{"compound": "(11-20) AuIn2SnBi surface", "space_group": "P3m1", "system": "film thickness 6.8 Å", "method": "HSE06", "remark": "doubtful: it includes the strain energy of another functional's geometry", "E_surf [J m⁻²]": 0.4}
{"compound": "Y2Rh2Zn", "space_group": "Immm", "system": "(010) surface, 11.6 Å film", "method": "r2SCAN+D3(BJ)", "E_surf [J m⁻²]": 1.8}